## orthorhombic Li7Si2B18 in No. 38
time-dependent r2SCAN results
position of the main maximum of −Im(1/ε) in TD-DFT: 20.1 eV

## rhombohedral MnCN2 (manganese carbodiimide) in No. 166
time-dependent r2SCAN results
position of the main maximum of −Im(1/ε) in TD-DFT: 22.6 eV

## rhombohedral PtIr4 in No. 166
time-dependent r2SCAN results
position of the main maximum of −Im(1/ε) in TD-DFT: 33.9 eV

## orthorhombic OsRuRe8 in No. 38
time-dependent LDA results
position of the main maximum of −Im(1/ε) in TD-DFT: 28.9 eV

## hexagonal OsRuB2 in No. 187
time-dependent r2SCAN results
position of the main maximum of −Im(1/ε) in TD-DFT: 28.7 eV

## orthorhombic IrCr2B6 in No. 63
time-dependent r2SCAN results
position of the main maximum of −Im(1/ε) in TD-DFT: 26.5 eV

## Re14RuOs in P-6m2
time-dependent r2SCAN results
position of the main maximum of −Im(1/ε) in TD-DFT: 28.8 eV

## tetragonal Be2GeS4 in No. 82
time-dependent r2SCAN results
position of the main maximum of −Im(1/ε) in TD-DFT: 20.7 eV

## LiAlSiS4 in I-4
time-dependent r2SCAN results
position of the main maximum of −Im(1/ε) in TD-DFT: 19.3 eV

## MgAl3Si6 in Pmma
time-dependent r2SCAN results
position of the main maximum of −Im(1/ε) in TD-DFT: 15.7 eV

## tetragonal Sr2K5O2 in No. 123
time-dependent r2SCAN results
position of the main maximum of −Im(1/ε) in TD-DFT: 2.8 eV